Calculated properties

1. C5NNb2Ta2V2 (Pm), (001)-plane biaxial strain: -2%: DFT-PBEsol electronic density of states near the Fermi level (within about 0.4 eV) 0.485 states/eV per atom, elastic strain energy 10.05 meV atom⁻¹, average in-plane normal stress (+ tensile, − compressive) -7.203 GPa
2. Co7Ge6Hf4 (Im-3m), applied [110]–[001] shear of +4.5%: DFT-PBE electronic density of states near the Fermi level (within about 0.4 eV) 0.452 states/eV per atom
3. MnFePt2 (Pmmm), +1.6% uniaxial strain along [010]: DFT (LDA) electronic density of states near the Fermi level (within about 0.4 eV) 0.740 states/eV per atom, highest spin magnetic moment among all atomic sites 3.550 μ_B
4. SiTiV (R3m), at 3 GPa: DFT-r2SCAN electronic density of states near the Fermi level (within about 0.4 eV) 0.820 states/eV per atom